{"compound": "individual Mo atom on the (0001) surface of Hf", "method": "DFT-PBEsol", "remark": "functionals disagree on its spin", "nearest Hf neighbor distance in the transition-state geometry of the most favorable hop [Å]": 2.46, "saddle-point height over the outermost atom of the clean surface, lowest-energy hopping path [Å]": 1.68, "size of the adatom's Hirshfeld spin moment at the activated state of the easiest hop [Bohr magnetons]": 0.00}